Computed values

Ga2TeS (space group P4/mmm), at 2 GPa by AM05 -> cell volume per atom 20.6 Å³/atom
Al₃AsNSb (space group #156) by PET-MAD-S 1.6 (machine-learned potential) -> cell volume per atom 20.1 Å³/atom